RPBE//r²SCAN+rVV10 gives Si(111):H, one H on each top Si atom, after substituting Cl for 5.2 H per nm² (cell area 1.15 nm²) (remark: r2SCAN+rVV10 missed its lab check on level shifts) a shift of the vacuum level from the unmodified surface (against the potential deep in the slab) of 0.85 eV.
rev-vdW-DF2//r²SCAN+rVV10 gives a rearranged configuration of a-Si3N4 with surface NH2 and NH after Cl-for-NH2 substitution at 1.7 nm⁻² (cell area 1.16 nm²) (remark: one patch of a glass that a learned potential made) a shift of the vacuum level from the unmodified surface (against the potential deep in the slab) of 0.53 eV.